Calculated properties

We ran DFT-r2SCAN on a (110) slab of potassium palladium antimonide (K2Pd6Sb) in C2/m and found that its E_surf is 0.68 J m-2.

When a (10-17) slab of neodymium titanium oxide (Nd4Ti3O12) in R-3 is calculated with DFT-r2SCAN, the E_surf is 1.22 J m-2.

We ran HSE (33% exact exchange) defect energies in mass action on 10^17.3 cm⁻³ Mg-doped InP from growth at 950 °C and anion share 0 and found that its log₁₀(p/cm⁻³) is 17.23.

When the Zr-Co-Ag compound Zr2CoAg2 in I4/mmm is calculated with DFT-r2SCAN, the largest local moment is 1.76 μB, the spontaneous magnetization is 0.00 T, the spin polarization ratio at the Fermi energy (absolute value) is 0.0 % and the E(lowest non-FM order) − E(FM) is -28 meV per magnetic atom.

We ran DFT-HSE06 on TmAgPo2 in P-421m (remark: 4f levels left out) and found that its calculated bandgap is 0.96 eV.

When CaSiP2 in I-42d is calculated with DFT-r2SCAN, the energy above the lowest-energy combination of other phases is 27 meV atom⁻¹.

When Y-adjacent fourfold vacancy in the HfO2 lattice at a Δμ(O) of −4.5 eV is calculated with our DFT code (r²SCAN, Freysoldt) (remark: Fermi level 2 eV below the conduction edge), the formation energy is 2.62 eV.

When D019 Ni3Zr is calculated with DFT-r2SCAN, the magnetic moment per atom is 0.00 μB/atom.

When Au on Pd(100), at 290 K and 0.003 ML/s is calculated with VASP (PBE), the terrace diffusion barrier is 0.601 eV, the step-edge descent barrier is 0.497 eV, the log10 of the number of islands per cm² is 12.63, the bare seed fraction at 1 ML is 3.18 % and the proportion of atoms entering the seed by place exchange is 0.0 %.

We ran DFT-r2SCAN on Rb2Si3B2O10 in Fdd2 and found that its magnetic moment per atom is 0.00 μB/atom.

When boron-doped silicon with a dopant concentration of 10^20 cm⁻³, grown at 1200 °C under a hydrogen partial pressure of 10^−2.5 bar and subsequently annealed at 400 °C is calculated with our DFT code (r²SCAN) (remark: an upper limit), the log10 of the compensating charge concentration in cm⁻³ is 12.

When cesium thallium indium chloride (CsTl2InCl4) in I4mm is calculated with r²SCAN+rVV10, the formation energy from the elements is -1.42 eV per atom.

When Ni4OsIr3 in P-4m2 is calculated with DFT-r2SCAN, the atomic volume is 12.3 A^3/atom.

When a (11-26) slab of Li-Y-Rh compound LiY2Rh3 in R-3m is calculated with DFT-r2SCAN, the E_surf is 1.53 J m-2.

When a (100) slab of mercury aluminum arsenide (HgAl8As9) in I-4m2 (alternative termination) is calculated with DFT-r2SCAN, the workfunction is 5.56 eV.

We ran DFT-r2SCAN on MgCuAl in Imma and found that its formation energy from the elements is -0.21 eV per atom.

When cubic PbCsF3 in Pm-3m is calculated with DFT-r2SCAN, the formation energy from the elements is -2.70 eV per atom.

We ran DFT-r2SCAN on the (10-2) surface of Pr2FeCoSi6 in Cm (no spin) and found that its E_surf is 1.35 J m-2.

When scandium indium zirconium nitride (Sc2In2Zr3N4) in R-3m is calculated with DFT-r2SCAN, the atomic volume is 14.9 A^3/atom.

We ran VASP (PBEsol) on 1700 °C-grown diamond (C) B-doped to 10^19.7 cm⁻³ (remark: an upper limit) and found that its log10 of the compensating charge concentration in cm⁻³ is 12.

When lanthanum nickel silicide (La3Ni4Si4) in I4mm is calculated with DFT-r2SCAN, the atomic volume is 18.4 A^3/atom.

When a (10-10) slab of NiAs-type ScTe is calculated with r²SCAN+rVV10, the workfunction is 3.77 eV.

When Be2Al2SnO7 in R32 is calculated with r²SCAN+rVV10, the formation energy from the elements is -2.67 eV per atom.

When the (112) surface of CaW2Al4 in I4/mmm is calculated with DFT-r2SCAN, the E_surf is 1.91 J m-2.

When alpha-CsCl is calculated with r²SCAN+rVV10, the formation energy from the elements is -2.34 eV per atom. As measured, it has a formation enthalpy of -433 kJ/mol (298 K).

When interstitial hydrogen (H_i) in rhenium aluminum silicide (ReAlSi) in Cmcm is calculated with DFT-r2SCAN, the interstitial hydrogen binding energy is -1.75 eV, the lattice volume expansion due to a single hydrogen interstitial is 3.3 Å^3 and the change in total magnetic moment of the cell on adding one H atom is 0.00 μB.

When Th3CN2 in P-3m1 is calculated with DFT-r2SCAN, the magnetic moment per atom is 0.00 μB/atom.

When CsCl-type RuV (ISPIN = 1) is calculated with r²SCAN+rVV10, the formation energy from the elements is -0.28 eV per atom.

We ran PBEsol barriers and modes in the five-frequency model on Pb impurity in Ag at 415 °C and −0.5 GPa (remark: positive pressure is hydrostatic tension) and found that its log10 of the solute diffusion coefficient in cm²/s is -13.49.

When HfTeO4 in P21/c is calculated with r²SCAN+D4, the calculated bandgap is 4.00 eV.

We ran DFT-r2SCAN on RbNbB2O6 in Cm and found that its EST (electron) is 1.01 eV, its energy of the self-trapped electron level below the conduction band edge is 2.12 eV and its energy level below the CBM of an electron self-trapped on Nb is 2.12 eV.

We ran PySCF (B3LYP-D4) on the (HF)3(H2S)(NH2F) system and found that its nonadditive fraction of the interaction energy is 33.7 %, its lowest monomer removal energy is 24.2 kJ mol⁻¹ and its greatest H-F bond lengthening is 11.2 pm.